Task: estimate the EAM (force field) result for Ta5W3 (R32).
Answer: VRH shear modulus G 89.25 GPa, E_Hill 236.5 GPa, Γ-point frequency of the computational cell's topmost phonon branch 246.1 cm-1, mixing energy relative to W and Ta in the Pm-3n structure -10.27 meV atom⁻¹, Voigt-Reuss-Hill Poisson ratio ν_VRH 0.325 and polycrystalline P-wave velocity 4.456 km/s

Q: What does PBEsol give for Ti2VSi3 (Amm2)?
A: The cell length a is 3.544 angstrom, the unit-cell edge length b is 3.743 angstrom, the unit-cell edge length c is 12.40 angstrom, the ρ is 4.663 g/cm^3, the mean nearest-neighbour (NN) spacing is 2.582 angstrom and the closest atom–atom distance is 2.578 angstrom.